{"compound": "BaGa₂Se₄", "space_group": "No. 66", "method": "r2SCAN+rVV10", "formation energy [eV/atom]": -1.27}